DFT results

BaCuTeF (P4/nmm) by r2SCAN+rVV10 -> cohesive energy E_coh 4.60 eV per atom
MnBr2 (P-3m1), on the r2SCAN+U+rVV10 structure by RPA -> cohesive energy E_coh 2.91 eV per atom; vs expt.: cohesive energy = 3.09 eV per atom (heats of formation)
B2 RhGa (Pm-3m) by r2SCAN -> cohesive energy E_coh 4.87 eV per atom
fluorite-type LaH₂ by r2SCAN -> cohesive energy E_coh 3.61 eV per atom
rock-salt RbBr (Fm-3m) by r2SCAN -> cohesive energy E_coh 3.03 eV per atom; vs expt.: cohesive energy = 139.3 kcal/mol
PtS (P4₂/mmc) by r2SCAN+rVV10 -> cohesive energy E_coh 5.12 eV per atom; vs expt.: cohesive energy = 4.83 eV per atom
Ruddlesden-Popper Sr₂TiO₄, on the r2SCAN structure by RPA -> cohesive energy E_coh 5.82 eV per atom
ICl (P2₁/c) by r2SCAN -> cohesive energy E_coh 1.47 eV per atom
cubic CdS (F-43m) by r2SCAN -> cohesive energy E_coh 2.82 eV per atom; vs expt.: CdS (P63mc): cohesive energy = 2.85 eV per atom (Born-Haber cycle)
C14 Laves phase NbFe₂ (P6₃/mmc), on the r2SCAN structure by RPA -> cohesive energy E_coh 5.25 eV per atom
NaBaP3O9 (P212121) by r2SCAN -> cohesive energy E_coh 5.38 eV per atom
Pb₃O₄ (P4₂/mbc) by r2SCAN -> cohesive energy E_coh 4.00 eV per atom; vs expt.: cohesive energy = 3.3927 eV per atom (tetragonal, 0 K)
cubic ThO₂ by r2SCAN+rVV10 -> cohesive energy E_coh 8.27 eV per atom; vs expt.: cohesive energy = 8.022 eV per atom (heats of formation)
NaIn(TeO₃)₂ (Pbca) by r2SCAN+rVV10 -> cohesive energy E_coh 4.10 eV per atom
CsInTe₂ (C2/c) by r2SCAN -> cohesive energy E_coh 2.84 eV per atom
CaFe2O4-type SrIn₂O₄ by r2SCAN+rVV10 -> cohesive energy E_coh 4.98 eV per atom